DFT results

compound, space group, system, theory, result
KPtO6I, P312, (11-20) in-plane biaxial strain of +0.75%, DFT-LDA, volume 15.1 Å³ per atom
ordered Ba0.2Ca0.8O, C2/m, -, GGA-PBEsol, volume 15.0 Å³ per atom
SnPbGe3Si3, Pm, -, GFN1-xTB (tight binding), volume 26.3 Å³ per atom
SrGaH5, F-43m, -, PET-OMAD-S+D3(BJ) (machine-learned potential), lowest optical phonon at the zone centre (negative if imaginary) -302.3 cm⁻¹